{"compound": "Tm3Ir(001)", "space_group": "No. 62", "system": "outermost layer 2 Tm, subsurface Tm", "method": "DFT-r2SCAN", "outward relaxation of surface Tm atoms relative to the slab center [Å]": -0.05}
{"compound": "monoclinic HfO2", "system": "fluorine substitutional on oxygen adjacent to interstitial hydrogen (F_{O}–H_{i})", "method": "DFT-r2SCAN", "metastable (2+/+) thermodynamic transition level above the valence band edge [eV]": 4.33, "metastable (+/0) thermodynamic transition level above the valence band edge [eV]": 1.59, "metastable (0/-) thermodynamic transition level above the valence band edge [eV]": 4.78, "metastable (-/2-) thermodynamic transition level above the valence band edge [eV]": 4.65}
{"compound": "orthorhombic CsPbBr3(001)", "space_group": "No. 62", "system": "outermost layer 2 Br, subsurface Br, from the bulk band edges", "method": "r2SCAN+rVV10", "E_vac − E_CBM [eV]": 3.29}
{"compound": "β-AgVO3", "space_group": "No. 8", "system": "molybdenum substitutional on vanadium (Mo_{V}), site 2a at 0.42 0 0.64", "method": "r2SCAN with HSE06 band edges", "remark": "further charges may be stable", "photoluminescence linewidth at 300 K for recombination of a valence-band hole with the defect in charge state 0 [eV]": 0.37}
{"compound": "Sr5In2P6(110)", "space_group": "No. 55", "system": "outermost layer half a plane of Sr, subsurface In, from the bulk band edges", "method": "r2SCAN+rVV10", "IP [eV]": 3.10}
{"compound": "Ga4Sb3As", "space_group": "No. 121", "system": "magnesium substitutional on gallium (Mg_{Ga})", "method": "DFT-HSE06", "(0/-) thermodynamic transition level above the valence band edge [eV]": 0.02, "(0/-) thermodynamic transition level below the conduction band edge [eV]": 0.85}
{"compound": "K5Na3Mo4O16", "space_group": "P1", "method": "DFT-r2SCAN", "closest Mo–O contact distance [Å]": 1.75, "closest Na–O contact distance [Å]": 2.30, "closest K–O contact distance [Å]": 2.55}
{"compound": "ZnInGaO4", "space_group": "R3m", "system": "Rh on In's site", "method": "r2SCAN with HSE06 band edges", "(2+/+) thermodynamic transition level above the valence band edge [eV]": 0.58, "(+/0) thermodynamic transition level above the valence band edge [eV]": 1.37, "(+/0) thermodynamic transition level below the conduction band edge [eV]": 1.64}
{"compound": "Ba2MnS3", "space_group": "Pnma", "system": "(101) surface, ending in Ba over 2 S and BaS", "method": "r2SCAN+rVV10", "filled surface-state position with respect to the VB maximum [eV]": 0.22, "direction-averaged surface stress (tensile positive) [N/m]": -0.2}
{"compound": "Sc2Ir5SiB2(311)", "space_group": "No. 127", "system": "outermost layer half a plane of Ir, subsurface B", "method": "DFT-r2SCAN", "direction-averaged surface stress (tensile positive) [N/m]": 2.9}
{"compound": "CuPdRhS4(011)", "space_group": "No. 74", "system": "outermost layer half a plane of Pd, subsurface Cu", "method": "DFT-r2SCAN", "direction-averaged surface stress (tensile positive) [N/m]": -0.3}
{"compound": "Y2(CN2)3", "space_group": "No. 12", "system": "oxygen substitutional on nitrogen (O_{N}), site 4i at 0.01 0 0.24", "method": "DFT-HSE06", "(+/-) thermodynamic transition level above the valence band edge [eV]": 3.05, "(+/-) thermodynamic transition level below the conduction band edge [eV]": 0.52}
{"compound": "BeSb2F12", "space_group": "No. 1", "method": "r2SCAN+rVV10", "layer thickness between outermost atomic planes [Å]": 7.25, "interlayer d-spacing of the bulk [Å]": 8.12, "shortest distance between atoms in adjacent layers [Å]": 2.82}
{"compound": "WMo3Se4S4(0001)", "space_group": "No. 156", "system": "outermost layer S, subsurface Mo, S and Se, from the bulk band edges", "method": "DFT-HSE06", "IP [eV]": 5.53}
{"compound": "Nb3Te0.5Sn0.5", "space_group": "No. 223", "system": "configurationally random alloy", "method": "DFT-r2SCAN", "formation energy per atom [eV/atom]": -0.27}
{"compound": "AgCd2AlO4", "space_group": "No. 121", "system": "strontium substitutional on silver (Sr_{Ag})", "method": "DFT-HSE06", "(+/0) thermodynamic transition level above the valence band edge [eV]": 1.34, "(+/0) thermodynamic transition level below the conduction band edge [eV]": 0.02}
{"compound": "rock-salt VN", "space_group": "Fm-3m", "system": "dilute Sr solute on V's site", "method": "DFT-r2SCAN", "remark": "with a chemical potential of -1.42 eV for the replaced atom", "heat of solution ΔH_sol from the pure element [eV]": 2.33}
{"compound": "PtS2", "space_group": "No. 166", "system": "vacant platinum site (Va_{Pt})", "method": "r2SCAN+rVV10 with HSE06 band edges", "number of singly occupied orbitals in the +2 charge state": 0.00, "number of singly occupied orbitals in the +1 charge state": 1, "number of singly occupied orbitals in the 0 charge state": 0.00, "number of singly occupied orbitals in the -1 charge state": 1}
{"compound": "15R-ZnS(01-12)", "system": "outermost layer half a plane of S, subsurface Zn, S, Zn and S, from the bulk band edges", "method": "DFT-r2SCAN", "IP [eV]": 6.52, "experimental value": "ZnS (phase not stated): ionisation energy = 7.5 eV"}
{"compound": "MgHg3Te4", "space_group": "No. 215", "system": "promethium substitutional on mercury (Pm_{Hg})", "method": "DFT-HSE06", "remark": "4f levels left out", "(+/0) thermodynamic transition level above the valence band edge [eV]": 0.77, "(+/0) thermodynamic transition level below the conduction band edge [eV]": 0.00}
{"compound": "cubic Y2O3", "space_group": "Ia-3", "system": "Ge on Y's site next to Si on Y's site", "method": "DFT-r2SCAN", "remark": "the host may rearrange around Ge_Y–Si_Y(+4)", "(4+/3+) thermodynamic transition level above the valence band edge [eV]": -0.43}
{"compound": "Sc3O", "space_group": "P63/mcm", "system": "(0001) surface, ending in half a plane of O over 3 Sc", "method": "DFT-r2SCAN", "vacuum work function [eV]": 3.84}
{"compound": "MgCr3(SO4)6", "space_group": "No. 146", "method": "DFT-r2SCAN", "energy above hull (E_hull) [meV atom⁻¹]": 7, "cohesive energy E_c [eV/atom]": 4.62, "calculated density [g/cm3]": 2.97}
{"compound": "Al2(CN2)3", "space_group": "No. 167", "system": "gallium substitutional on aluminum (Ga_{Al}), in equilibrium with the phases into which the crystal would decompose", "method": "r2SCAN with HSE06 band edges", "formation energy with the Fermi level at midgap [eV]": 0.62}
{"compound": "rutile GeO2", "space_group": "P42/mnm", "system": "Al on Ge's site next to Al on Ge's site", "method": "DFT-r2SCAN", "(0/-) thermodynamic transition level above the valence band edge [eV]": -0.03, "(-/2-) thermodynamic transition level above the valence band edge [eV]": 0.31}
{"compound": "Si2(CN2)N2", "space_group": "No. 41", "system": "titanium substitutional on carbon (Ti_{C})", "method": "DD-RSH-CAM", "(2+/+) thermodynamic transition level above the valence band edge [eV]": 0.83, "(2+/+) thermodynamic transition level below the conduction band edge [eV]": 6.63, "(+/0) thermodynamic transition level above the valence band edge [eV]": 2.58, "(+/0) thermodynamic transition level below the conduction band edge [eV]": 4.88, "(0/2-) thermodynamic transition level above the valence band edge [eV]": 5.21, "(0/2-) thermodynamic transition level below the conduction band edge [eV]": 2.25}
{"compound": "alpha-quartz SiO2", "space_group": "P3221", "system": "C on O's site next to interstitial Na", "method": "DFT-HSE06", "association energy for C_{O} (q = -1) + Na_{i} (q = +1) ⇌ (C_{O}-Na_{i}) (q = 0) (isolated defects minus complex) [eV]": 1.54, "association energy for C_{O} (q = -2) + Na_{i} (q = +1) ⇌ (C_{O}-Na_{i}) (q = -1) (isolated defects minus complex) [eV]": 2.88}
{"compound": "GaAl3N4", "space_group": "No. 6", "system": "magnesium substitutional on gallium (Mg_{Ga})", "method": "DD-RSH-CAM", "remark": "further charges may be stable", "(0/-) thermodynamic transition level above the valence band edge [eV]": 1.22, "(0/-) thermodynamic transition level below the conduction band edge [eV]": 4.47}
{"compound": "CaVO3(110)", "space_group": "No. 2", "system": "outermost layer O, subsurface O and Ca", "method": "r2SCAN+U", "outward relaxation of surface O atoms relative to the slab center [Å]": 0.07}
{"compound": "Cu2HfTe3", "space_group": "No. 12", "system": "aluminum substitutional on hafnium (Al_{Hf}), in the growth that favours it most", "method": "r2SCAN with HSE06 band edges", "formation energy with the Fermi level at midgap [eV]": 0.52}
{"compound": "Y3GaO6(110)", "space_group": "No. 36", "system": "outermost layer O, subsurface Y", "method": "DFT-r2SCAN", "surface LUMO depth below the bulk conduction band minimum [eV]": 0.37, "direction-averaged surface stress (tensile positive) [N/m]": 0.2}
{"compound": "InPS4", "space_group": "No. 82", "system": "vacant sulfur site (Va_{S})", "method": "DD-RSH-CAM", "remark": "further charges may be stable", "(2+/0) thermodynamic transition level above the valence band edge [eV]": 1.26, "(2+/0) thermodynamic transition level below the conduction band edge [eV]": 2.91, "(0/-) thermodynamic transition level above the valence band edge [eV]": 2.91, "(0/-) thermodynamic transition level below the conduction band edge [eV]": 1.26, "(-/2-) thermodynamic transition level above the valence band edge [eV]": 3.01, "(-/2-) thermodynamic transition level below the conduction band edge [eV]": 1.17}